First-principles data

At the r2SCAN+D3(BJ) level, the zirconium tin sulfide ZrSn$_2$S$_6$ in P-3m1, trigonal shows an electron effective mass of 0.67 electron masses.